DFT results

| Formula | Space group | Case | Method | Remark | Result |
|---|---|---|---|---|---|
| gas-phase ligand-exchange reaction SiH₃N(CH₃)₂ + AlI₃ → SiH₂IN(CH₃)₂ + AlHI₂ | - | - | ωB97M-V//ωB97X-D3(BJ) | - | Eckart tunneling factor at the highest transition state (100 °C) 1; Eckart tunneling factor at the highest transition state (200 °C) 1; Eckart tunneling factor at the highest transition state (300 °C) 1; Eckart tunneling factor at the highest transition state (400 °C) 1 |
| InAs | F-43m | Si on As's site at the coherent twin boundary on (111), a rotation twin, charge -1 | r²SCAN | - | Bader charge of Si (on the site nearest the fault plane) -0.43 e; distance from Si to its nearest atom (on the site nearest the fault plane) 2.557 Å; Bader charge of Si (far from the fault) -0.43 e; distance from Si to its nearest atom (far from the fault) 2.557 Å |
| the reactant complex of the gas-phase ligand exchange Si(CH3)3(N(CH3)2) + BH3 → SiH(CH3)3 + BH2N(CH3)2 | - | singlet | ωB97X-D3(BJ) | - | entropy at 298 K and 1 bar relative to the separated reactants -175.2 J/(mol K); total Hirshfeld charge on the first reactant's atoms 0.39 e |
| Al | Fm3̄m, cubic | open step edge parallel to [112̄] between (111) terraces, unreconstructed, monatomic step, from vicinal (132), terrace width 5.7 Å | r2SCAN+rVV10 on rescaled PBEsol geometries | rough, as it depends on the slab's thickness; such dipoles came out smaller than the few measured ones | step dipole moment per period (positive if it lowers the work function) -0.087 D |
| Li + Cr system (two neutral atoms in free space) | - | lowest state found, E(AB) − E(A) − E(B) | scalar-relativistic PBE0 | not checked against measurements | interaction energy (0.7 Å apart) 68.40 eV; interaction energy (0.8 Å apart) 42.59 eV; interaction energy (0.9 Å apart) 26.82 eV; interaction energy (1 Å apart) 17.47 eV; interaction energy (1.1 Å apart) 12.06 eV; interaction energy (1.2 Å apart) 8.586 eV |
| gaseous InH(OMe)2 | - | name: hydridodimethoxoindium | binary-encounter-Bethe (BEB) theory on Hartree-Fock orbitals with an ωB97M-V threshold | not checked against measurements | total electron-impact ionization cross section at 10 eV 0.0729 Å²; total electron-impact ionization cross section at 12 eV 0.538 Å²; total electron-impact ionization cross section at 15 eV 1.66 Å²; total electron-impact ionization cross section at 20 eV 4.21 Å²; total electron-impact ionization cross section at 30 eV 8.16 Å²; total electron-impact ionization cross section at 50 eV 12.0 Å² |
| gas-phase dissociative ionization e⁻ + AlH(nBu) → Al(nBu)⁺ + H + 2 e⁻ | - | - | PBE0-D3(BJ)//ωB97X-D3(BJ) | not checked against measurements | thermochemical threshold energy at 0 K 9.08 eV |
| 4H-SiC | - | interstitial Zn diffusion, path: the lowest for long-range travel within one plane, charge +2 | HSE | not checked against measurements | lowest principal value of the saddle's elastic dipole less the ground state's orientation average (positive if it expands the crystal) -6.3 eV; middle principal value of the saddle's elastic dipole less the ground state's orientation average (positive if it expands the crystal) -1.9 eV; highest principal value of the saddle's elastic dipole less the ground state's orientation average (positive if it expands the crystal) 12.8 eV |